2H-AlN, vacancy-B pair (V(N)–B(Al)), charge 0, spin 1/2, about Cs symmetry, nucleus: Al with 4 N at 1.88 to 1.94 Å, 3.01 Å from the atom with the most spin
functional: r²SCAN on HSE06 geometries
remark: the isotropic part lacks core polarization
a_iso(²⁷Al): 16.8 MHz
b(²⁷Al) = (A_∥ − A_iso)/2: 0.85 MHz

α-Al2O3 [R-3c], vacancy-Ga pair (V(Al)–Ga(Al)), charge -2, spin 1/2, about C1 symmetry, nucleus: Al with 6 O at 1.90 to 1.94 Å, part of the defect, 3.79 Å from the atom with the most spin
functional: r²SCAN on HSE06 geometries
remark: the isotropic part lacks core polarization
a_iso(²⁷Al): -0.56 MHz
b(²⁷Al) = (A_∥ − A_iso)/2: 0.31 MHz